First-principles data

With r²SCAN+rVV10, we obtain for a free-standing (111) slab of cubic (Fm-3m) HfO$_2$ with 5 cation layers (with 2 × (O replaced by NH) on each face per 44 Å² cell) (remark: not checked against measurements; the film left that phase as it relaxed, and what it became depends on the search; the bare film was held to its symmetry) a reaction energy relative to the bare film per O replaced by NH, with NH$_3$ consumed and H$_2$O released (negative if favorable) of 0.809 eV.